Calculated properties

* tetragonal rutile vanadium dioxide (001) surface, 5.7 Å film: PET-OMat-S (machine-learned potential) surface energy γ 1.23 J m-2
* platinum disulfide (001) surface (Pnnm), 3.7 Å film: SevenNet-0 (machine-learned potential) surface energy γ 0.14 J m-2